DFT results

single Ir adatom on a free-standing pristine 1T-PtSe2 monolayer / HSE06+rVV10 on r2SCAN+rVV10 geometries (remark: not checked against measurements; may not be converged; at its deepest site the atom has taken the place of one Pt, which it pushed off; a lower state that displaces an atom of the sheet isn't counted) / trans-sheet penetration energy barrier measured from the deepest adsorption or binding site: 1.66 eV
one Au atom on free-standing graphene with a four-atom vacancy (one C plus its three nearest neighbours removed) whose 6 rim atoms each carry one H / HSE06+rVV10 on r2SCAN+rVV10 geometries (remark: not checked against measurements; the highest hop lies on one face, not in the crossing) / trans-sheet penetration energy barrier measured from the deepest adsorption or binding site: 1.41 eV
one Nb atom on free-standing monolayer 1H-MoTe2 with one Mo vacancy / r2SCAN+rVV10 (remark: not checked against measurements; leaving the opening costs more) / trans-sheet penetration energy barrier measured from the deepest adsorption or binding site: 7.16 eV
one Sn atom on free-standing monolayer 1T-TiS2 with one S vacancy in the upper face / HSE06+rVV10 on r2SCAN+rVV10 geometries (remark: not checked against measurements) / trans-sheet penetration energy barrier measured from the deepest adsorption or binding site: 3.11 eV